First-principles data

Q: What does RPBE//rev-vdW-DF2 give for the reaction AlH3(N(CH3)3)* → AlH3* + N(CH3)3* on Al/Sc-terminated Al3Sc(111) precovered with 3.0 (Cp) per nm² (2.03 nm² cell) (remark: may include a further rebuilding of the surface; no saddle was found on the path; the clean surface's cell may differ in width)?
A: The shift in the gas-referenced energy maximum of the proposed path relative to the clean surface is 0.57 eV.